compound & space group & functional & remark & bulk-to-shear modulus ratio & longitudinal sound velocity [km s⁻¹] & transverse wave speed c_T [km s⁻¹] & average speed of sound [km s⁻¹] & Debye temperature θ_D [K] & κ_L,min [W/m-K] \\
\hline
Cs6K7 & P6_3/mmc & r²SCAN & metallic, and in good metals electrons carry most of the heat & 1.96 & 1.74 & 0.96 & 1.07 & 69 & 0.10 \\
SbAsSe3 & P2_1/m & r2SCAN+rVV10 & - & 2.17 & 2.65 & 1.42 & 1.58 & 159 & 0.35 \\
C30H24Cl6N4O8Zn2 & P-1 & r2SCAN+rVV10 & - & 2.29 & 3.40 & 1.79 & 2.00 & 267 & 0.78 \\
ordered Sr0.5Ca0.5PdAl2 & Amm2 & r²SCAN & metallic, and in good metals electrons carry most of the heat & 1.60 & 4.91 & 2.86 & 3.18 & 341 & 0.77 \\
Sc3Ag4Si4 & Immm & r²SCAN & metallic, and in good metals electrons carry most of the heat & 2.35 & 4.97 & 2.59 & 2.89 & 329 & 0.82 \\
half-Heusler ScNiSb & F-43m & r²SCAN & - & 1.52 & 5.64 & 3.34 & 3.70 & 414 & 0.97 \\
AgH3C5O3S & P-1 & r²SCAN & - & 2.30 & 3.33 & 1.75 & 1.95 & 261 & 0.76 \\
Y4BiTeSe2 & P2/m & r2SCAN+rVV10 & metallic, and in good metals electrons carry most of the heat & 1.79 & 4.42 & 2.50 & 2.78 & 277 & 0.59 \\